WSiC2 (space group Pmn21), (010) surface, 19.9 Å film by GGA-PBE => work function 4.49 eV